Formula; Symmetry; System; Functional; Remark; Mean electron effective mass [m_e]
K2BiCPO7; #11; +4.5% uniaxial strain parallel to [100]; optB88-vdW; doubtful; 1.39
MgY2Te4; #187; (0001) biaxial strain, ε = +2%; r2SCAN meta-GGA; -; 0.99
Pb3HfTi2O9; P4/mmm; -; r2SCAN meta-GGA; -; 0.76
Sr2HfTiO6; P4/mmm; +0.5% uniaxial strain along [100]; PBE+U; -; 0.65